Calculated properties

| crystal | space group | system | method | remark | result | experiment |
|---|---|---|---|---|---|---|
| monoclinic Cs2NaInI4 | P2/m, No. 10 | (001) in-plane biaxial strain of +1% | mBJ | - | calculated minimum direct band gap 3.608 eV | - |
| monoclinic Pb2Ti3O8 | C2/m, No. 12 | (010) in-plane biaxial strain of +0.5% | r2SCAN+rVV10 | - | calculated minimum direct band gap 2.191 eV | - |
| hexagonal lanthanum sesquioxide | P-3m1, No. 164 | -0.75% [1-100] uniaxial strain | r2SCAN0 | - | calculated minimum direct band gap 6.494 eV; total energy per atom referenced to zero strain 0.181 meV atom⁻¹; axial stress under uniaxial loading (tensile positive) -0.690 GPa | La2O3 (C-form, Ia-3): optical gap = 5.6 eV (film, onset of strong absorption, UV absorption edge) |
| SiC | Imm2 | +3% biaxial strain in the (001) plane | WC | - | calculated minimum direct band gap 1.445 eV | unstrained SiC (3C, F-43m): smallest direct gap = 6.0 eV (298 K) |
| MgZnS2 | I-42d | +3% uniaxial strain along [110], other dimensions held | HSE06 | - | calculated minimum direct band gap 3.674 eV; total energy per atom referenced to zero strain 6.272 meV atom⁻¹; axial stress under uniaxial loading (tensile positive) 3.087 GPa | - |
| monoclinic InAlCl6 | C2, No. 5 | (001) in-plane biaxial strain of +1% | LDA | - | calculated minimum direct band gap 3.625 eV | - |
| In5GaP6 | P31m | - | HSE06 | - | calculated minimum direct band gap 1.531 eV | - |
| tetragonal B2PAs | P-4m2, No. 115 | strained +4.5% in shear between [100] and [001] | GFN1-xTB (tight binding) | - | calculated minimum direct band gap 1.434 eV | - |
| tetragonal BeAl2SiP4 | I-42m, No. 121 | - | HISS | - | calculated minimum direct band gap 2.353 eV | - |
| monoclinic bismuth(III) bromide (BiBr3) | C2/m, No. 12 | (001) in-plane biaxial strain of -0.5% | HSE06 | - | calculated minimum direct band gap 3.489 eV | - |
| monoclinic SrCa4CdSe6 | C2/m, No. 12 | -3.6% biaxial (010) strain at constant perpendicular cell length | HSE06 | - | calculated minimum direct band gap 3.105 eV | - |
| Zn3WN4 | I-42m | -3% biaxial strain in the (100) plane | HSE06 | - | calculated minimum direct band gap 3.414 eV | - |
| MgZnGe2As4 | I-4 | - | LDA | - | calculated minimum direct band gap 0.253 eV | - |
| orthorhombic GeSiO4 | Cmmm, No. 65 | pressurized to 4 GPa | HSE06 | - | calculated minimum direct band gap 5.467 eV | - |
| Ta2Se5 | C2/c | - | HSE06 | - | calculated minimum direct band gap 0.535 eV | - |
| orthorhombic TiGeO4 | Cmmm, No. 65 | +1.5% strain along the [001] axis, no transverse cell relaxation | DSH | - | calculated minimum direct band gap 3.648 eV | - |
| Cs2SiCl5Br | I4mm | on the lattice of Cs2GeCl5Br | LDA | - | calculated minimum direct band gap 2.782 eV | - |
| monoclinic NaTl4Br3I2 | C2/m, No. 12 | - | rev-vdW-DF2 | - | calculated minimum direct band gap 2.545 eV | - |
| tetragonal Mg2CuInSe4 | I-42m, No. 121 | - | PBEsol | - | calculated minimum direct band gap 0.665 eV | - |
| Ge2STe3 | Cm | on the lattice of Si2STe3 | HISS | - | calculated minimum direct band gap 0.966 eV | - |
| YAuO2 | R-3m | - | DD-RSH-CAM | - | calculated minimum direct band gap 4.423 eV; median optical excitation energy 8.495 eV | - |
| Ba2TlSbO6 | I4/m | at 12 GPa | HSE12s+SOC | - | calculated minimum direct band gap 2.466 eV | - |
| chalcopyrite CuGaSe2 | I-42d | -1.6% uniaxial strain along [100] | DD-RSH-CAM | - | calculated minimum direct band gap 1.797 eV | unstrained CuGaSe2 (I-42d): band gap = 1.6 eV |
| monoclinic Rb4HFBr2 | P2/m, No. 10 | - | r2SCAN | - | calculated minimum direct band gap 4.352 eV | - |
| Pt3ZnO6 | Cmmm | - | HSEsol | - | calculated minimum direct band gap 1.229 eV | - |
| Al2SiS | I-42d | +1% uniaxial strain along [100] | HSE06 | - | calculated minimum direct band gap 2.144 eV | - |
| CdSe | P21/m | at 1.5 GPa | HISS+SOC | - | calculated minimum direct band gap 1.525 eV | CdSe (P63mc) at ambient pressure: band gap = 1.8 eV (0 K) |
| tetragonal Si4C3Ge | I-42m, No. 121 | pressurized to 2.5 GPa | PBEsol+D3 | doubtful: the gap is so narrow that the bands may be crossed or inverted | calculated minimum direct band gap 0.043 eV | - |
| Al8P7As | P3m1 | - | HSE06 | - | calculated minimum direct band gap 2.850 eV | - |
| monoclinic InAlBSb3 | Cm, No. 8 | - | HSE06 | - | calculated minimum direct band gap 0.596 eV | - |
| trigonal MgCd4Hg3Se8 | P3m1, No. 156 | - | HISS | - | calculated minimum direct band gap 1.083 eV | - |
| trigonal Cs3ClBr2 | P-3m1, No. 164 | - | DD-r2SCANH | - | calculated minimum direct band gap 7.584 eV | - |